First-principles data

Calculations on the gas-phase reaction ZrCl4 + NH3 → ZrCl3(NH2) + HCl with PBE0-D3(BJ) (remark: not checked against measurements) yield a reaction entropy at 298 K and 1 bar of 25 J/(mol K).
Calculations on the gas-phase reaction SiH3N(CH3)2 + CH3SH → SiH3SCH3 + HN(CH3)2 with ωB97X-D3(BJ) yield a reaction entropy at 298 K and 1 bar of 1.3 J/(mol K) and a zero-point contribution to the reaction enthalpy of 8.0 kJ/mol.
With ωB97X-D3(BJ), we obtain for the Si(CH2)(CH3)3 + OH abstraction channel of the gas-phase O + Si(CH3)4 reaction a reaction entropy at 298 K and 1 bar of 55.4 J/(mol K) and a zero-point contribution to the reaction enthalpy of -14.2 kJ/mol.
With ωB97X-D3(BJ), we obtain for the gas-phase protolysis MoH2(EtCp)2 + HCOOH → MoH2(EtCp)(HCOO) + EtCpH (EtCpH: 1-ethylcyclopentadiene) a reaction entropy at 298 K and 1 bar of 34.3 J/(mol K) and a zero-point contribution to the reaction enthalpy of -6.4 kJ/mol.